At the PBEsol ΔSCF on r²SCAN+rVV10 geometries level, a surface Ge atom (bonded to 3 Ge, and to C of the adsorbate; 0.4 Å below the adsorbate-free surface's top heavy atom) beside intact adsorbed hexafluorobutadiene on bare Ge(100), with buckled dimers (p(2×2)) (coverage 0.78 per nm²) (remark: its lab check passed, but had no case like this; a 3p hole stands in for the 3d one) shows a core-level Ge 3d5/2 binding energy (from the vacuum level of the adsorbate-free surface, calibrated to one measured line) of 33.57 eV and a core-level Ge 3d5/2 binding-energy shift (relative to the substrate's own line) of -0.25 eV.
According to r²SCAN ΔSCF on r²SCAN+rVV10 geometries, a surface Ge atom (bonded to 3 Si, and to Sn of the adsorbate; 1.5 Å below the adsorbate-free surface's top heavy atom) beside reacted Sn(NMe2)4 (turned into C8H26N4Sn (with H2 from the slab, on Ge)) on Si0.5Ge0.5(100) surface with OH bound to the Si atom and H to the Ge atom of each dimer, on alternating sides of the row (coverage 0.82 per nm²) (remark: its lab check passed, but had no case like this; one random arrangement of the alloy; a 3p hole stands in for the 3d one; other products may be lower) has a core-level Ge 3d5/2 binding energy (from the vacuum level of the adsorbate-free surface, calibrated to one measured line) of 33.49 eV, a core-level Ge 3d5/2 binding-energy shift (relative to the substrate's own line) of 0.17 eV, an initial-state part of the Ge 3d5/2 shift (relative to the substrate's own line) of 0.16 eV and a final-state (screening) part of the Ge 3d5/2 shift (relative to the substrate's own line) of 0.01 eV.